Simulation summary

| compound | space group | theory | bulk modulus B_0 [GPa] |
|---|---|---|---|
| Cd1 Sn3 Te4 | #65 | r2SCAN | 46 |
| BeAg2Cl4 | I-42m | PBEsol | 20 |
| As4 Cd1 In4 Se1 | #160 | PBEsol | 55 |
| Cd1 In2 P4 Sn1 | #121 | PBEsol | 66 |
| Nb5 Si6 Ta3 | #38 | SevenNet-l3i5 (machine-learned potential) | 180 |
| Cs2 O4 Rb1 Tc1 | #121 | SG4 | 24 |
| Ga3 Rh1 Sc2 | #194 | PBEsol | 123 |
| Ca5 Ir3 O6 S6 | #189 | SevenNet-l3i5 (machine-learned potential) | 64 |
| Ag1 Al2 Mg1 Pd1 | #2 | MACE-MPA-0 (machine-learned potential) | 74 |
| Ga1 Nb6 Pt1 | #139 | PBEsol | 194 |
| Cd2 Pb1 S1 Se3 Zn1 | #6 | PET-OMAD-S (machine-learned potential) | 39 |
| Al3 Ca1 Ge2 Pd1 Sr2 | #38 | PBEsol | 63 |